DD-RSH-CAM + a hydrogenic model with r2SCAN's band mass predicts that a Mg substitutional on Sb (Mg_Sb) in BiSbTe₃ (P2/m, #10) (an ordered alloy) (remark: an unsure finite-size correction; spin-orbit coupling matters here, and is left out; this method missed its lab check) has a (0/-) acceptor level above the valence band of 0.00 eV and a (0/-) acceptor level below the conduction band of 0.47 eV.
rev-vdW-DF2 gives an adsorbed I atom on Ru(0001) in the presence of preadsorbed ethylcyclopentadienyl (1.9 nm⁻²) (1.59 nm² cell) (remark: this method missed its lab check on clean surfaces) a surface binding energy of the adsorbate, Eb (negative if bound) of -3.56 eV.
r2SCAN+rVV10 predicts that lone hafnium atom on a free-standing one-layer 1H-MoTe₂ membrane with one vacant Te column (two Te atoms missing) (at the transition state for passing through) (remark: the saddle is unconfirmed) has a distortion energy of the sheet of 2.53 eV.
rev-vdW-DF2 gives the band of the Ru-C stretch of CH bonded to two C and Ru (one mode per cell) at the reacting site before the step O-Ru(C5H5)* + H2O + H2O → O-Ru(OH)* + CpH + H2O (earlier: RuCp2 binds at O-H and loses Cp as CpH) on hydroxylated (101) face of α-cristobalite SiO₂ with 4.9 OH nm⁻² present as single silanols (1.6 nm² cell) (remark: not checked against measurements; less sure, as it couples to atoms that were held) an IR intensity per cell from the dynamic dipole normal to the surface of 0.1 km/mol.